First-principles data

Crystal; Space group; System; Functional; Remark; Result
In6AlAs2Sb5; Cm; neutral In vacancy (site 3 of 6), 42-atom cell, from the pure elements; DFT (LDA); doubtful: it includes the strain energy of another functional's geometry; E_form 2.4 eV
CuBiMo2O8; P1; neutral Bi-on-Mo antisite (BiMo) (5-fold site), 36-atom supercell; optPBE-vdW; doubtful: the moment doesn't fit the electron count, so bands are partly filled on this k-mesh; "total magnetization of the cell 1.739 Bohr magnetons; largest single-site spin moment (m_max) 0.442 Bohr magnetons"